{"compound": "HfCo₄Ge₆", "space_group": "I4̄2m, tetragonal", "method": "rVV10", "calculated energy band gap [eV]": 0.00}
{"compound": "SnSi7C2", "space_group": "Imm2", "method": "PBEsol", "a [angstrom]": 3.028, "unit-cell parameter b [angstrom]": 20.59, "lattice parameter c [angstrom]": 4.865, "D_calc [g cm⁻³]": 3.716, "average distance from each atom to its closest neighbor [angstrom]": 2.126}
{"compound": "NpSbSe", "space_group": "P4/nmm, tetragonal", "method": "PBEsol+SOC", "near-Fermi-level density of states (DOS, window half-width ≈ 0.2 eV) [states/eV per atom]": 1.915, "largest atomic spin magnetic moment [Bohr magnetons]": 3.353, "maximum magnitude of the site-projected orbital moment [Bohr magnetons]": 3.237}
{"compound": "Ti4TaCrSi4", "space_group": "P3m1", "method": "HSE06", "remark": "doubtful", "enthalpy of formation [eV per atom]": 0.06}